Computed values

CHOH(ads) → HCO(ads) + H(ads) on the Rh(211) surface
functional: RPBE//rev-vdW-DF2
activation energy from the adsorbed reactant: 0.77 eV

amorphous InGaZnO4 (cooled at 3 K/ps), O atom (bonded to 1 In, 1 Ga and 1 Zn; 3.81 Å from the defect) at an O vacancy holding one H (charge -1; as H on metal; the missing O was bonded to 2 In and 1 Zn; nearest metals In at 1.8 Å, In at 1.8 Å, Zn at 2.0 Å, Ga at 3.0 Å and Ga at 3.4 Å)
functional: r2SCAN
remark: such values missed their lab check; a learned potential made the glass; metals trap two of the electrons, and in HSE06 such forms are almost never as stable as charge +1
C_Q (e²qQ/h) of ¹⁷O: 3.73 MHz
electric-field-gradient (EFG) asymmetry η: 0.26

reaction Ru(CH3NC(CH3)NCH2)(Me-amd)(CO)2* → Ru(Me-amd)(CO)2* + CH3NC(CH3)NCH2* on Ru(10-11), Me-amd: N,N'-dimethylacetamidinate
functional: rev-vdW-DF2
Ru-N bond length in the transition state (breaking bond): 2.65 Å
TS imaginary mode frequency with a frozen slab (absolute value): 111 1/cm
net Bader charge of the adsorbate at the transition state: -1.08 e
ZPE correction to Ea,fwd: 0.00 eV

gaseous RuH2(CO)3, name: tricarbonyldihydridoruthenium
functional: PBE0-D3(BJ)//ωB97X-D3(BJ)
remark: not checked against measurements
vertical ionization energy: 9.38 eV
adiabatic IE with rearrangement upon ionization: 7.83 eV
EA_vert: 1.43 eV
adiabatic electron affinity (EA_a): 1.74 eV
E(neutral) − E(anion) at the anion's equilibrium geometry: 1.97 eV

a-GaZnO (Ga:Zn = 1:5), O atom (neighbours Ga at 1.85 Å (which has 4 O), Zn at 1.91 Å (4 O), Zn at 1.93 Å (4 O)), quenched structure 2, no defects
functional: r2SCAN
remark: not checked against measurements; a learned potential made the glass
O 1s binding energy shift in the initial-state approximation, relative to the O mean in the pristine film: -0.22 eV

elemental silicon, iron substitutional (Fe_Si)
functional: DD-RSH-CAM
distance between Fe and its nearest neighbor Si in the 0 charge state: 2.42 Å
off-centre displacement of the Fe atom at charge 0: 0.04 Å
distance between Fe and its nearest neighbor Si in the -1 charge state: 2.41 Å
off-centre displacement of the Fe atom at charge -1: 0.06 Å

a-SiO₂ terminated by OH at an areal density of 4.1 nm⁻², band of the O-H stretch of hydrogen-bonded OH bonded to Si (2 modes per cell) at the reacting site after the step O-H* + Si(nPr)(OMe)3 → O-Si(nPr)(OMe)2* + MeOH, 1.5 nm² per periodic cell
functional: rev-vdW-DF2
remark: one small patch, and a learned potential made the glass; the product may have lower forms
mean length of the bonds involved in the stretch: 0.991 Å

isolated SnO₂(001) slab of 7 cation planes built from the α-PbO₂-like Pbcn phase, indices defined for lattice constants 4.7, 5.7, 5.2 Å, nothing adsorbed
functional: r2SCAN on r2SCAN+rVV10 geometries
remark: not checked against measurements
γ_surf (mean of both faces): 1.72 J/m2
energy relative to bulk rutile (P42/mnm): 464.7 meV per cation
ΔE_bulk of the parent crystal vs. rutile (P42/mnm): 50.4 meV per cation
magnitude of the vacuum potential step across the slab: 0.00 eV

gaseous Si(CH3)3(OSiH2OSiH2OH)
functional: ωB97X-D3(BJ)
dipole moment μ: 2.82 D

clean NiAl(110) surface, surface Ni atom (bonded to 6 Al and 4 Ni, and to I of the adsorbate; level with the adsorbate-free surface's top heavy atom) beside intact adsorbed SiI4, coverage 1.08 × 10¹⁴ cm⁻²
functional: r2SCAN on r2SCAN+rVV10 geometries
remark: at best metastable, as a reacted form is lower
Q_Bader of Ni (ground state): -1.40 e
Bader charge of Ni with the core hole (hole charge included): -0.59 e

CNH on the (111) surface of platinum
functional: rev-vdW-DF2
total net Bader charge summed over the adsorbate atoms: -0.13 e
work function change upon adsorption at one adsorbate per 1.29 nm²: -0.26 eV
highest-frequency harmonic mode of the adsorbate: 3443 1/cm

pre-reactive complex of VOCl₃ and N₂H₄ in their gas-phase addition to form V(NH₂NH)(OH)Cl₃, spin-zero state
functional: PW6B95-D3(BJ)//ωB97X-D3(BJ)
remark: not checked against measurements
enthalpy at 298 K with respect to the infinitely separated reactants: -69.5 kJ mol⁻¹

monoclinic As2Se3 (P21/c), Ga on As's site, on the 4e site with 3 Se neighbours at a mean 2.42 Å
functional: HSE06
remark: a further charge may be stable
single stable charge state of the dopant: 0.00 e

4H-SiC (P63mc), vacancy of Si next to a vacancy of Si, on the hexagonal site of Si and the hexagonal site of Si, net spin 6 μB at charge -2 and 5 μB at charge -3, in a metastable form at charge -2
functional: HSE06
remark: the same atoms are lower as another defect; the spin is unsure; the pair isn't bound at some charges
trap level Et − Ev (-2/-3): 2.04 eV
trap depth Ec − Et (-2/-3): 1.10 eV

amorphous In-Ga-Zn oxide (In:Ga:Zn = 2:3:1), Ga atom (bonded to 5 O; 3.41 Å from the defect) at interstitial H (charge -1; as H on metal; nearest metals Ga at 1.8 Å, In at 2.0 Å, Ga at 2.8 Å, Ga at 3.0 Å and Ga at 3.2 Å)
functional: HSE06 on r2SCAN geometries
remark: such values missed their lab check; a learned potential made the glass; usually not the lowest form at this charge
⁷¹Ga QCC (C_Q): -11.4 MHz

wurtzite AlN with 12.5% Be and 12.5% Ti on the cation sublattice, fully relaxed Al₃₆Be₆Ti₆N₄₈ supercell, one special quasi-random structure
functional: r2SCAN+rVV10
mean Al charge state from Bader partitioning, positive for electron loss: 2.50 e
mean Ti charge state from Bader partitioning, positive for electron loss: 2.04 e
mean Be charge state from Bader partitioning, positive for electron loss: 1.73 e
mean N charge state from Bader partitioning, positive for electron loss: -2.35 e

a-GaZnO (Ga:Zn = 2:1), O atom (bonded to 2 Ga and 1 Zn at 1.83 to 2.05 Å), quenched structure 2, no defects
functional: r2SCAN with semicore states
remark: such values missed their lab check; a learned potential made the glass
C_Q (e²qQ/h) of ¹⁷O: 4.83 MHz

product-side complex on the gas-phase ligand-exchange pathway from TaBr₅ + Al(CH₃)₃ to Ta(CH₃)Br₄ + Al(CH₃)₂Br, spin-zero state
functional: ωB97M-V//ωB97X-D3(BJ)
remark: not checked against measurements
enthalpy at 298 K with respect to the infinitely separated reactants: -122.4 kJ mol⁻¹

In₂O₃ in the amorphous state, O atom (bonded to 4 In; 3.98 Å from the defect) (the higher in shift of 2 such) at an O vacancy holding one H (charge +1; as H on metal; the missing O was bonded to 3 In; nearest metals In at 2.3 Å, In at 2.7 Å, In at 2.8 Å, In at 2.8 Å and In at 3.6 Å)
functional: r2SCAN
remark: not checked against measurements; a learned potential made the glass; without the cell's charged background, about 0.2 eV higher per unit of positive charge; with the core hole its sign may differ
O 1s binding energy shift in the initial-state approximation, relative to the O mean in the pristine film: 0.48 eV
O 1s binding energy shift without final-state effects, relative to the same atom in the absence of the defect: 0.15 eV

Mo(110) with no preadsorbed species, band of the in-plane vibration of H bonded to three Mo (mixed with the up-and-down vibration of H bonded to three Mo; the higher in wavenumber of 2 such; one mode per cell) at the reacting site before the step F* + H* → HF (earlier: HF dissociates at a bond to H), 1.1 nm² per periodic cell
functional: PBEsol
remark: not checked against measurements
IR intensity per cell with the field normal to the surface: 0.5 km/mol

β-gallia (C2/m), germanium–vacancy complex (Ge_Ga–v_Ga), charge -1, spin 1/2, on the Ga site with 4 O at a mean 1.84 Å and the Ga site with 4 O at a mean 1.84 Å, about Cs symmetry, nucleus: O with 3 Ga at 1.84 to 1.96 Å, 2.47 Å from the atom with the most spin
functional: HSE06
remark: this charge is never the stable one
principal component of A(¹⁷O) with the smallest absolute value: -1.81 MHz
¹⁷O HFC principal value Aii (second largest in magnitude): -1.88 MHz
¹⁷O principal hyperfine coupling constant (largest in magnitude): -27.2 MHz
core-polarisation term of the isotropic ¹⁷O HFCC: 6.58 MHz

bare (111)-oriented copper surface, P atom (bonded to 4 Cu of the surface) of reacted PCl3 (split into P (on Cu) and 3 × Cl (on Cu)), coverage 1.14 × 10¹⁴ cm⁻²
functional: r2SCAN+rVV10
remark: other products may be lower
shortest P(adsorbate)–Cu(surface) bond length: 2.16 Å
maximum P–Cu bond distance to the substrate: 2.65 Å
height above the topmost non-hydrogen atom of the adsorbate-free surface: 1.6 Å

the aqueous cleavage of the Hf-O bond of HfF3-OSi(OH)3 (a cluster model of a silicate of Hf) by HF, 3 further explicit waters, etchant at 1 mol/L, a path on which the metal first binds the new group
functional: ωB97M-V/SMD//B3LYP-D4
remark: this method missed its lab check; includes the metal's uptake of water; the metal may hold too few waters; forms with a further bridge, which can be much lower, were left out
electronic energy of the third intermediate relative to the separated reactants (with the bond whole and a new group other than water on the metal): -157.5 kJ/mol
relative electronic energy of TS4 (Hf–O bond breaking, separated reactants set to zero): -144.0 kJ mol⁻¹
Eel(product complex) − Eel(separated reactants): -163.3 kJ mol⁻¹

non-crystalline In–Ga–Zn oxide with [In]:[Ga]:[Zn] = 1:1:4, O atom (bonded to 1 In and 3 Zn at 1.97 to 2.16 Å), quenched structure 3, no defects
functional: HSE06 on r2SCAN geometries
remark: such values missed their lab check; a learned potential made the glass
C_Q (e²qQ/h) of ¹⁷O: 2.31 MHz

the gas-phase dissociative electron attachment e⁻ + Sc(SiH3)3 → Sc(SiH3)2 + SiH3⁻
functional: r2SCAN-D4//ωB97X-D3(BJ)
remark: not checked against measurements; an electronic state is unsure
Eth (thermochemical, 0 K): 0.91 eV

zinc-blende SiGe, germanium self-interstitial (Geᵢ), an ordered alloy, charge +1, spin 1/2, about Cs symmetry, nucleus: Ge with 4 Si at 2.40 to 2.43 Å, 3.18 Å from the atom with the most spin, mean of 2 alike
functional: r2SCAN on HSE06 geometries
remark: this charge is never the stable one; the isotropic part lacks core polarization
isotropic ⁷³Ge hyperfine constant: -14.0 MHz
uniaxial part (A∥ − A_iso)/2 of the Ge-73 hyperfine tensor: -0.58 MHz

unsupported (111) nanosheet comprising 2 cationic layers of orthorhombic Pca21-ZrO₂, polar along c, unpassivated, lateral cell optimized, areas and face polarities as cut
functional: r2SCAN+rVV10
remark: not checked against measurements; the film left that phase as it relaxed, and what it became depends on the search
effective coordination number CN_eff for cation plane 1, starting from the surface with positive polarization charge: 6.7
effective coordination number CN_eff for cation plane 2, starting from the surface with positive polarization charge: 6.6

complex of added chlorine and a trivalent silicon center (back-bonded to three C) near the interface in SiO₂-covered polar-face 4H-SiC, 0.8 Å deep in 4H-SiC, interface 1, Si-face (0001) 4H-SiC/SiO₂
functional: HSE06
remark: one site in one model; shallow levels aren't counted; a lower structure may be missing
thermodynamically stable charge state over the entire 4H-SiC band gap: 0.00 e

reaction TaCp2* → Ta(cyclo[CCHCHCHCH])(Cp)* + H* on Si-terminated TaSi2(10-12)
functional: optB88-vdW//rev-vdW-DF2
remark: the same calculation in rev-vdW-DF2 missed its lab check; the surface itself rearranges
activation energy from the adsorbed reactant: 0.33 eV

CF₂ adsorbed at the bare (110) facet of RuAl, adsorbed without dissociation, 1.00/nm²
functional: rev-vdW-DF2
remark: at best metastable, as a reacted form is lower in r2SCAN+rVV10
d_min(C_ads-Ru_surf): 2.05 Å

HfO₂ (amorphous, 6.7 surface OH per nm²), N atom (in C8H25N4Sn; bonded to H, 2 C and Sn; donating an H bond to O) of reacted Sn(NMe2)4 (turned into C8H25N4Sn (with H from the slab, on Hf and O)), coverage 0.84 × 10¹⁴ cm⁻²
functional: r2SCAN on r2SCAN+rVV10 geometries
remark: one small patch, and a learned potential made the glass; other products may be lower
Q_Bader of N (ground state): -1.24 e
Bader charge of N with the core hole (hole charge included): -1.23 e
change in adsorbate Bader electron population from the ground state to the core-hole state (overestimates electron transfer): 0.16

one Cu atom on free-standing monolayer 1H-MoSe2 with O in place of one Se of the upper face, where it lands from above
functional: r2SCAN+rVV10
remark: this method missed its lab check
z (mid-plane of the sheet = 0): 2.63 Å